Computed values

* Pt8Cd in I4/mmm: GFN1-xTB (tight binding) lowest optical phonon at the zone centre (negative if imaginary) 42.26 cm⁻¹
* C6H2B2Cl2O4 in P-1, at 4 GPa: r2SCAN+D3(BJ) lowest optical phonon at the zone centre (negative if imaginary) 96.32 cm⁻¹